Computed values

Formula  System  Theory  Remark  Result
B substituting for Si at the NiSi(001)/Si(001) interface  1.12×10¹⁴ cm⁻²  hybrid DFT (HSE06)  another sort of site lies lower; an idealized interface; the same calculation in r2SCAN failed its lab check  shift of the electron barrier (doped less clean) 0.01 eV
Ni (111) on Al<sub>2</sub>SiO<sub>5</sub> (001) (andalusite structure)  -  r²SCAN+rVV10  -  spacing 1.70 Å
film of BaO<sub>2</sub>H<sub>2</sub> (001) on YF<sub>3</sub> (101)  -  r²SCAN+rVV10 with HSE06 band edges  -  valence offset (film less substrate) 4.64 eV; conduction offset (film less substrate) 0.81 eV
YCo<sub>3</sub>/β-Ga<sub>2</sub>O<sub>3</sub> (-201) contact  -  DFT (r2SCAN)  -  interface energy -3.84 J/m²
Pna21 BeSiN2(100) on P21 Te2O5(10-1)  -  r²SCAN+rVV10  -  work of separation 2.63 J/m²; shortest distance across 1.60 Å; interface dipole -0.22 eV
Al0.5625Ga0.4375As0.3125P0.6875/GaAs on GaAs(001)  -  HSE06 + spin-orbit coupling  -  electron barrier from the first layer into the second -0.012 eV; hole barrier from the first layer into the second -0.514 eV; calculated first layer's gap 1.830 eV; calculated second layer's gap 1.304 eV
film of SrAgP (0001) on Xe (111)  -  r²SCAN+rVV10 with HSE06 band edges  -  valence offset (film less substrate) 6.95 eV
NiAl on N-terminated diamond(001)  -  DFT (r2SCAN)  -  interface energy 2.74 J/m²
Ta (110) with a NiTe<sub>2</sub> (0001) overlayer  -  r²SCAN+rVV10  -  work of separation 2.51 J/m²; shortest distance across 2.74 Å; contact potential -0.31 eV
I4/m Nb5Te4(100) on Pm-3n W(100)  -  r²SCAN+rVV10  -  work of separation 2.56 J/m²; shortest distance across 2.63 Å; contact potential -0.38 eV
ScGe (010) with a FePt (100) overlayer  -  r²SCAN+rVV10  -  work of separation 3.97 J/m²; shortest distance across 2.46 Å; contact potential 1.92 eV
TaRu (101) with a TiSi<sub>2</sub> (111) [Fddd] overlayer  -  r²SCAN+rVV10  -  work of separation 3.69 J/m²; shortest distance across 2.30 Å; contact potential -0.02 eV
a-Mg<sub>0.8</sub>P<sub>0.2</sub>O<sub>1.3</sub> deposited on InAs  -  dielectric-dependent PBE0  a learned potential made the glass; this method failed its lab check  calculated insulator gap 6.872 eV
Pnma Ni2Ge(001) on P3121 GeO2(10-10)  -  r²SCAN+rVV10 with HSE06 band edges  this method failed a lab check: a barrier's change between two metals on one substrate  electron barrier 1.95 eV; hole barrier 3.48 eV
film of cubic CuI (110) on CuAlTe<sub>2</sub> (110)  -  r²SCAN+rVV10 with HSE06 band edges  not checked against measurements  valence offset (film less substrate) -0.38 eV; conduction offset (film less substrate) 0.07 eV
P63mc CdS(0001)A on Pnma SrCaGe(001)  -  r²SCAN+rVV10 with HSE06 band edges  -  valence offset (film less substrate) -2.27 eV; conduction offset (film less substrate) -0.94 eV
a-HfSiO<sub>4</sub> with a crystalline Ta<sub>3</sub>ScN<sub>4</sub> metal gate, with 4.5 interfacial O atoms per nm²  -  DFT (r2SCAN)  a learned potential made the glass  work function of the parted electrode 4.939 eV
interstitial Cl at the CoSi<sub>2</sub>(001)/Si<sub>0.5</sub>Ge<sub>0.5</sub>(001) interface  1.62×10¹⁴ cm⁻²  hybrid DFT (HSE06)  a lone dopant may differ; an idealized interface; the same calculation in r2SCAN failed its lab check  electron barrier 0.50 eV; hole barrier 0.43 eV
film of CuGaSe<sub>2</sub> (110) on BeTe (110)  -  r²SCAN+rVV10  -  valence offset (film less substrate) 0.12 eV
Lu<sub>2</sub>SiO<sub>5</sub> (20-1) with a TaB (001) overlayer  -  r²SCAN+rVV10  this method failed a lab check: work of separation  work of separation 1.62 J/m²
Ag (001) on SrMoO<sub>4</sub> (001) (scheelite structure)  -  r²SCAN+rVV10 with HSE06 band edges  -  electron barrier 0.78 eV
Hf<sub>5</sub>Si<sub>3</sub>/Si (111) contact, with segregated S  -  DFT (r2SCAN)  -  interface energy 0.09 J/m²
amorphous Ba0.8Nb0.2O1.3 on GaN  -  r²SCAN with hybrid band edges  a learned potential made the glass; this method failed a lab check: barrier for electrons  electron barrier 1.524 eV
Au (111) on Ta-ended Ta<sub>2</sub>N (0001) (ε-Fe2N structure)  -  r²SCAN+rVV10  -  work of separation 4.00 J/m²; work of adhesion (at most twice the metal's surface energy) 2.45 J/m²; contact angle 0 degrees; spacing 2.10 Å